Calculated properties

Q: What does r2SCAN give for Re₃N (space group P-6m2, #187) (under biaxial strain of +1% in the (11-20) plane) (remark: doubtful: the k-mesh, or the interpolation on it, may be too coarse)?
A: The density of states N(E) averaged over approximately EF ± 0.2 eV is 0.437 states/eV per atom and the average vF is 6.077 10⁵ m/s.

Task: estimate the PBEsol result for GaSb (gallium antimonide) (space group P4/mmm, #123).
Answer: density of states N(E) averaged over approximately EF ± 0.2 eV 0.456 states/eV per atom and average vF 10.74 10⁵ m/s

Task: estimate the PBE result for YbHfWO₆ (space group P4mm, #99).
Answer: density of states N(E) averaged over approximately EF ± 0.2 eV 0.629 states/eV per atom

Q: What does revPBE give for A7 antimony (remark: doubtful)?
A: The density of states N(E) averaged over approximately EF ± 0.2 eV is 0.062 states/eV per atom.

Task: estimate the PBEsol result for LuYCo4 (space group F-43m) (spins ferromagnetic).
Answer: density of states N(E) averaged over approximately EF ± 0.2 eV 1.207 states/eV per atom, electron spin polarization in an energy window around EF -68.93 % and highest spin moment of any atom 1.142 Bohr magnetons

Task: estimate the PBEsol result for Ti₂CN (space group R-3m, #166).
Answer: density of states N(E) averaged over approximately EF ± 0.2 eV 0.338 states/eV per atom and average vF 5.903 10⁵ m/s

Q: What does PBE give for Hf₂NbN₃ (space group P-3m1, #164)?
A: The density of states N(E) averaged over approximately EF ± 0.2 eV is 0.339 states/eV per atom.

Task: estimate the RPBE result for ScVC2 (space group R-3m).
Answer: density of states N(E) averaged over approximately EF ± 0.2 eV 0.216 states/eV per atom and average vF 4.130 10⁵ m/s

Q: What does rSCAN give for HfSi₂C₂Sn (space group P3m1, #156)?
A: The density of states N(E) averaged over approximately EF ± 0.2 eV is 0.343 states/eV per atom.

Task: estimate the LDA result for HfTiAg (space group I4mm, #107) (under biaxial strain of -1% in the (100) plane).
Answer: density of states N(E) averaged over approximately EF ± 0.2 eV 0.505 states/eV per atom and average vF 4.041 10⁵ m/s

Task: estimate the PBE result for Ti₂MoCo (space group P4/mmm, #123).
Answer: density of states N(E) averaged over approximately EF ± 0.2 eV 0.939 states/eV per atom, average vF 2.947 10⁵ m/s, electron spin polarization in an energy window around EF -5.03 % and highest spin moment of any atom 0.487 Bohr magnetons

Q: What does revPBE give for WAl (space group Imma, #74)?
A: The density of states N(E) averaged over approximately EF ± 0.2 eV is 0.561 states/eV per atom.

Q: What does PBE give for Y2PdInGe4 (space group P4/mmm) (on the lattice of Y2PdInSn4)?
A: The density of states N(E) averaged over approximately EF ± 0.2 eV is 0.585 states/eV per atom.

Q: What does RPBE give for Sn2P (space group I41/amd) (+2.25% biaxial strain in the (001) plane)?
A: The density of states N(E) averaged over approximately EF ± 0.2 eV is 0.385 states/eV per atom.

Task: estimate the PBE result for WCu (space group R-3m).
Answer: density of states N(E) averaged over approximately EF ± 0.2 eV 0.637 states/eV per atom and average vF 5.650 10⁵ m/s

Q: What does r2SCAN give for FePdSi₄ (space group R-3m, #166) (under biaxial strain of -2.25% in the (0001) plane)?
A: The density of states N(E) averaged over approximately EF ± 0.2 eV is 0.273 states/eV per atom and the direction-averaged in-plane stress σip (positive for tension) is -7.891 GPa.

Task: estimate the WC result for rock-salt TiN (space group Fm-3m).
Answer: density of states N(E) averaged over approximately EF ± 0.2 eV 0.407 states/eV per atom and average vF 7.252 10⁵ m/s

Q: What does LDA give for ordered TaAs₀.₅P₀.₅ (space group Imm2, #44) (under biaxial strain of -1.5% in the (001) plane)?
A: The density of states N(E) averaged over approximately EF ± 0.2 eV is 0.140 states/eV per atom.

Task: estimate the LDA result for In₄PO₄I (space group C2/m, #12) (ε_[100] = +3%, uniaxial) (remark: doubtful: the average over energy may be far from the value at the Fermi level itself, and can even change the other way).
Answer: density of states N(E) averaged over approximately EF ± 0.2 eV 0.370 states/eV per atom

Q: What does rVV10 give for NbWS₄ (space group P-6m2, #187)?
A: The density of states N(E) averaged over approximately EF ± 0.2 eV is 0.459 states/eV per atom, the arithmetic mean of the Voigt and Reuss shear moduli is 30.41 GPa, the E_Hill is 77.50 GPa, the elastic constant C11 is 192.9 GPa, the elastic constant C12 is 58.99 GPa and the elastic constant C13 is 11.44 GPa.

Q: What does PBE give for SnGe (space group Pmma) (+0.75% shear strain between [100] and [010]) (remark: doubtful)?
A: The density of states N(E) averaged over approximately EF ± 0.2 eV is 0.115 states/eV per atom.

Task: estimate the PBEsol result for In₃B₂As₅ (space group Cm, #8) (in the Ga₃B₂As₅ lattice).
Answer: density of states N(E) averaged over approximately EF ± 0.2 eV 0.287 states/eV per atom

Task: estimate the optB86b-vdW result for AgWO₃ (space group Pm-3m, #221).
Answer: density of states N(E) averaged over approximately EF ± 0.2 eV 0.235 states/eV per atom

Task: estimate the PBEsol result for alpha-bismuth ((0001) biaxial strain, ε∥ = +1.5%, ε⊥ = 0) (remark: doubtful: the k-mesh, or the interpolation on it, may be too coarse).
Answer: density of states N(E) averaged over approximately EF ± 0.2 eV 0.046 states/eV per atom

Q: What does PBEsol give for MoMn5Ir2 (space group Amm2) (+0.8% biaxial strain in the (010) plane)?
A: The density of states N(E) averaged over approximately EF ± 0.2 eV is 1.129 states/eV per atom, the strain energy per atom is 2.712 meV per atom and the direction-averaged in-plane stress σip (positive for tension) is 4.747 GPa.

Task: estimate the PW91 result for ZrOHCl (space group Pmm2, #25) ((001) biaxial strain, ε∥ = +1.6%, ε⊥ = 0).
Answer: density of states N(E) averaged over approximately EF ± 0.2 eV 0.595 states/eV per atom and average vF 2.080 10⁵ m/s

Task: estimate the PW91 result for SiGa (space group Pm-3m, #221) (remark: doubtful).
Answer: density of states N(E) averaged over approximately EF ± 0.2 eV 0.435 states/eV per atom

Q: What does LAK give for MgCu2-type ZrV₂?
A: The density of states N(E) averaged over approximately EF ± 0.2 eV is 2.242 states/eV per atom.

Task: estimate the PBE result for BaIn₂Si₂ (space group P4mm, #99) (remark: doubtful).
Answer: density of states N(E) averaged over approximately EF ± 0.2 eV 0.167 states/eV per atom

Q: What does revTPSS give for ordered W₀.₆Mo₀.₄ (space group Fmmm, #69) (under biaxial strain of -1% in the (001) plane)?
A: The density of states N(E) averaged over approximately EF ± 0.2 eV is 0.497 states/eV per atom.

Task: estimate the PBE+SOC result for ZrSi₄C₃Ge₂ (space group R3m, #160) (at 8 GPa).
Answer: density of states N(E) averaged over approximately EF ± 0.2 eV 0.238 states/eV per atom

Q: What does PBE give for RuAg (space group P4/mmm, #123)?
A: The density of states N(E) averaged over approximately EF ± 0.2 eV is 1.454 states/eV per atom and the average vF is 3.574 10⁵ m/s.